Computed values

amorphous HfO2 surface with OH at an areal density of 6.7 nm⁻², Cl atom (bonded to W; accepting an H bond from O; one of 5 alike) of intact adsorbed WCl6, surface coverage 0.84 nm⁻²; PBEsol ΔSCF on r2SCAN+rVV10 geometries (remark: its lab check passed, but had no case like this; one small patch, and a learned potential made the glass; at best metastable, as a reacted form is lower; a bond of the surface opens); binding energy E_b of the chlorine 2p3/2 level with respect to the vacuum level of the surface without adsorbates (calibrated to one measured line): 202.69 eV